Computed values

Compound, Case, Method, Remark, Theoretical band gap of the slab (before the kick) [eV]
p(2×2)-reconstructed clean Si(100) with buckled dimers, "recoil ejection of Si from the surface, kick 50° from the outward normal at a random open azimuth to the Si atom, which has 3 Si-Si bonds to the surface and is outermost, 1.18 nm² cell at 0 K", r²SCAN, on a coarse k-mesh that may miss the band edges, 0.47